Simulation summary

## Mg7 Sc1 (I4/mmm), neutral point defect Mg_Sc, 72-atom cell, Mg-rich
hybrid DFT (HSE06) results
remark: doubtful: it includes the strain energy of another functional's geometry
formation energy: 0.4 eV

## Mn1 Mo1 V2 (Pmma)
vdW-DF results
remark: doubtful: it includes the strain energy of another functional's geometry
formation energy: -0.1 eV atom⁻¹

## Al2 Ir2 La1 (P4/nmm), (100)-oriented surface, 6.4 Å film
DFT (PBEsol) results
vacuum work function: 4.1 eV

## ordered Cd₀.₇₅Hg₀.₂₅Se (Pmn2₁), point defect Bi_Se (site 1 of 3), 1 in 16
DFT (r2SCAN) results
substitution energy E_sub: 2.6 eV

## C1 Cl2 Lu2 (C2/m)
rev-vdW-DF2 results
V/N: 20 Å³ per atom

## CaGa4 (I4/mmm)
PBEsol+D3(BJ) results
remark: doubtful: it includes the strain energy of another functional's geometry
formation energy: -0.4 eV atom⁻¹

## LaCo2Ga5 (Immm), (100) surface, 6.0 Å film
BEEF-vdW results
vacuum work function: 4.3 eV

## Cs1 Sb1 Sn1 (C2/m), (010)-oriented surface, 8.9 Å film
r2SCAN+SOC results
remark: doubtful: it includes the strain energy of another functional's geometry
surface energy per unit area: 0.3 J m⁻²

## Mg1 Rh2 W1 (P4/mmm), point defect Zr_W, 1 in 8
DFT (PBEsol) results
substitution energy E_sub: -1.0 eV

## In1 La2 Pd3 Sn4 (P4̄m2), neutral point defect In_Sn (site 1 of 3), 30-atom cell
BEEF-vdW results
D(E) averaged from about 0.4 eV below to about 0.4 eV above EF: 0.427 states/eV per atom

## Ti5O9 (P-1), Mg substituting for Ti (site 1 of 6), 1 in 10
DFT (PBEsol) results
remark: doubtful
substitution energy E_sub: 0.2 eV

## Y2Sc6Sb7As (Imm2)
DFT (r2SCAN) results
V/N: 26 Å³ per atom